Within r²SCAN on HSE06 geometries, a N dopant on an O site in α-aluminum(III) oxide (charge +2, spin 1/2, about C1 symmetry, nucleus: Al with 5 O at 1.85 to 1.99 Å and 1 N at 1.96 Å, 1.96 Å from the atom with the most spin) (remark: the isotropic part lacks core polarization) is found to have an isotropic ²⁷Al HFCC of -20.8 MHz and a b(²⁷Al) = (A_∥ − A_iso)/2 of 0.39 MHz.